DFT results

| formula | space group | functional | energy of mixing from Zn4SeS2Te and Cd4SeS2Te in the Cm structure [meV/atom] |
|---|---|---|---|
| ordered Zn0.25Cd0.75Se0.25S0.5Te0.25 | Cm | r2SCAN+D3(BJ)-ATM | 27.76 |